DFT results

crystal & case & method & remark & result \\
\hline
amorphous Al2O3 with 7.2 OH per nm² & reaction O-H* + MoO2Cl2 → O-MoO2Cl* + HCl at a full inhibitor layer of (dimethylamino)dimethyl(octyl)silane (bound by SiMe2(nOct)(NMe2) + H* → SiC10H23* + C2H7N; 2.7 per nm²), 1.11 nm² cell & r²SCAN+rVV10 & not checked against measurements; an unconfirmed saddle; one patch of a glass that a learned potential made; the slab has a lower form & saddle-point energy relative to the isolated reactants 0.71 eV; E$_{TS}$ − E$_{IS}$, with the adsorbed state as initial state (IS) 1.34 eV \\
bare ruthenium(0001) & reaction RuO4 → RuO4* (between the inhibitors) at a full inhibitor layer of butanoic acid (bound by nPrCOOH → C4H7O2* + ½ H2; 6.3 per nm²), less one molecule per cell,, in-plane cell area 1.57 nm² & optB88-vdW//r²SCAN+rVV10 & not checked against measurements; the inhibitors move aside, over an unknown barrier; the top may be a constrained point on the way into the layer & saddle-point energy relative to the isolated reactants -0.19 eV \\
bare cobalt(0001) & reaction Hf(NMe2)4 → Hf(NMe2)3* + NMe2* (Hf(NMe2)4 = tetrakis(dimethylamido)hafnium) at a full inhibitor layer of butylphosphonic acid (bound by BuPO3H2 → PC4H10O3* + ½ H2; 5.4 per nm²), less one molecule per cell,, in-plane cell area 1.47 nm² & r²SCAN+rVV10 & not checked against measurements; a structure isn't fully relaxed; from a constrained structure, not a true saddle; the inhibitors move aside, over an unknown barrier & saddle-point energy relative to the isolated reactants 4.28 eV; E$_{TS}$ − E$_{IS}$, with the adsorbed state as initial state (IS) 4.89 eV \\
disordered RuO2 layer on Ru(0001), with 3.8 OH per nm² (a model of ruthenium's native oxide) & reaction Ru(chd)(CO)3 → Ru(CO)3* + chd* (Ru(chd)(CO)3 = tricarbonyl(1,3-cyclohexadiene)ruthenium), 1.57 nm² cell, gas at 10 Pa & transition-state theory on r²SCAN+rVV10 & this method missed its lab check on sticking probabilities; a lower, reacted state exists; one patch of a glass that a learned potential made; the saddle may be that of another motion; with estimated vibrations & log10 of the pre-exponential factor for the reaction from the adsorbed state in s⁻¹ at 250 °C 11.7; common logarithm of the forward reaction rate coefficient (per second, from the adsorbed state) at 250 °C -2.7 \\
amorphous HfO2 with 6.7 OH per nm² & reaction C6H6O3P* + H* → PhPO3H2 at a full inhibitor layer of phenylphosphonic acid (bound by PhPO3H2 + OH* → PC6H5O3* + H* + H2O; 3.3 per nm²), 1.19 nm² cell & transition-state theory on HSE06-D3(BJ)//r²SCAN+rVV10 & r2SCAN+rVV10 missed its lab check on layers' densities and losses; no saddle was found; one patch of a glass that a learned potential made; the loss may only thin the layer; with estimated vibrations & log10 of the site-normalized net reaction rate in s⁻¹ at 150 °C, with competing channels neglected -34.4; log10 of the site-normalized net reaction rate in s⁻¹ at 250 °C, with competing channels neglected -24.3; log10 of the site-normalized net reaction rate in s⁻¹ at 350 °C, with competing channels neglected -17.5; log10 of the site-normalized net reaction rate in s⁻¹ at 450 °C, with competing channels neglected -12.6 \\
W native oxide, modeled as a-WO$_{3}$ with 4.1 OH/nm² & reaction O-H* + MoCl5 → O-MoCl4* + HCl at a full inhibitor layer of trimethoxy(propyl)silane (bound by Si(nPr)(OMe)3 + H* → SiC5H13O2* + CH4O; 2.0 per nm²), less one molecule per cell,, in-plane cell area 1.46 nm² & optB88-vdW//r²SCAN+rVV10 & not checked against measurements; one patch of a glass that a learned potential made & net reaction energy with reactants and products at infinite separation -0.36 eV \\
Si$_{0.5}$Ge$_{0.5}$(100) with OH on the Si end and H on the Ge end of each dimer, placed on alternate sides of the row & reaction Mo(CO)6 → Mo(CO)5* + CO, supercell area 1.22 nm², p$_{gas}$ = 10 Pa & transition-state theory on rev-vdW-DF2//r²SCAN+rVV10 & this method missed its lab check on sticking probabilities; one random arrangement of the alloy & log10 of the site-normalized net reaction rate in s⁻¹ at 150 °C, with competing channels neglected -10.1; log10 of the site-normalized net reaction rate in s⁻¹ at 250 °C, with competing channels neglected -8.2; log10 of the site-normalized net reaction rate in s⁻¹ at 350 °C, with competing channels neglected -7.0; log10 of the site-normalized net reaction rate in s⁻¹ at 450 °C, with competing channels neglected -6.0 \\
Si(100)-2×1:Cl, with a single Cl on every dimer atom & reaction RuO4 → RuO3* + O* (opening one of the surface's Si-Si bonds, with one of its O inserted into a bond of the surface), supercell area 1.18 nm², p$_{gas}$ = 10 Pa & transition-state theory on HSE06-D3(BJ)//r²SCAN+rVV10 & r2SCAN+rVV10 missed its lab check on sticking probabilities; a higher saddle may lie on the way; a lower, reacted state exists; a structure isn't fully relaxed; other bonds change too; the product isn't quite the equation's & log10 of the site-normalized net reaction rate in s⁻¹ at 150 °C, with competing channels neglected 4.3; log10 of the site-normalized net reaction rate in s⁻¹ at 250 °C, with competing channels neglected 4.3; log10 of the site-normalized net reaction rate in s⁻¹ at 350 °C, with competing channels neglected 4.2; log10 of the site-normalized net reaction rate in s⁻¹ at 450 °C, with competing channels neglected 4.2 \\
(110)-oriented Mo with a (2×1) superstructure of O in threefold hollows (one O per two surface Mo atoms) & reaction [C6H6N]* + Hf(NMe2)4 → NMe2* + [C6H6N]Hf(NMe2)3 (Hf(NMe2)4 = tetrakis(dimethylamido)hafnium) at a full inhibitor layer of aniline (bound by aniline → C6H6N* + ½ H2; 3.9 per nm²), supercell area 1.82 nm², p$_{gas}$ = 10 Pa & transition-state theory on optB88-vdW//r²SCAN+rVV10 & not checked against measurements; from a constrained structure, not a true saddle; with estimated vibrations & common logarithm of the forward reaction rate coefficient (per second, from the adsorbed state) at 250 °C -25.7 \\
bare Mo(110) versus methylated amorphous SiO$_{2}$ (SiOCH model) with 2.8 Si-CH$_{3}$ per nm² and 1.4 OH per nm² & initial uptake of Mo(CO)6 with no inhibitor, precursor pressure of 10 Pa & transition-state theory on r²SCAN+rVV10 (no better than guessing on published processes) & this method missed its lab check on sticking probabilities; first steps on ideal surfaces, not a film's selectivity; one patch of a glass that a learned potential made; the slab may have a lower form; this approach missed its lab check on selectivity; uptake on Mo(110) may be too high & log10 of the uptake selectivity for Mo(110) over SiOCH (ratio of rates) at 150 °C 13.7; log10 of the uptake selectivity for Mo(110) over SiOCH (ratio of rates) at 250 °C 11.7; log10 of the uptake selectivity for Mo(110) over SiOCH (ratio of rates) at 350 °C 10.3 \\
a-InGaZnO$_{4}$ (6.9 OH/nm²) & bis(ethylcyclopentadienyl)ruthenium adsorbed on a full inhibitor layer of aniline (bound by aniline + OH* → C6H6N* + H2O; 4.3 per nm²), in-plane cell area 1.16 nm² & transition-state theory on HSE06-D3(BJ)//r²SCAN+rVV10 & not checked against measurements; one patch of a glass that a learned potential made; the slab has a lower form; with estimated vibrations & activation energy of non-dissociative desorption at 250 °C (Arrhenius) 0.70 eV; common logarithm of k$_{des}$ in s⁻¹ for the molecularly adsorbed species leaving intact at 150 °C 9.8; common logarithm of k$_{des}$ in s⁻¹ for the molecularly adsorbed species leaving intact at 250 °C 11.5; common logarithm of k$_{des}$ in s⁻¹ for the molecularly adsorbed species leaving intact at 350 °C 12.5 \\
4H-SiC(0001) slab with every top-layer silicon atom terminated by one hydrogen atom & reaction Si-H* + MoCl5 → Si-Cl* + MoHCl4, in-plane cell area 0.98 nm² & rev-vdW-DF2//r²SCAN+rVV10 & not checked against measurements; on the hexagonally stacked one of this polytype's two terraces & reaction energy from the separated reactants to the adsorbed products -0.58 eV; net reaction energy with reactants and products at infinite separation -0.23 eV; gaseous product desorption energy 0.34 eV \\